Formula & Case & Functional & Remark & Result \\
\hline
Ti at the fcc Cu Σ13 (320)[001] symmetric tilt boundary & one solute atom per 0.69 nm² & r2SCAN & this method missed its lab check & min E_seg vs. substitutional solute in bulk Cu (E_seg < 0: segregation favored) -0.57 eV \\
α-quartz SiO2 & Sn-C pair (Sn_Si–C_O), charge +1, spin 1/2, about C1 symmetry, nucleus: C with 2 O at 1.36 to 1.42 Å and 1 Si at 1.97 Å, part of the defect and with the most spin & HSE06 & this charge is never the stable one & ¹³C Fermi contact term a 196 MHz; anisotropic ¹³C HFC A_aniso (A∥ = A_iso + 2A_aniso) 77.4 MHz; Voronoi spin population of the atom 0.721 electrons; s-projected spin magnetization within the atom's PAW sphere 0.040 electrons; l = 1 component of the spin population in the atom's PAW sphere 0.393 electrons \\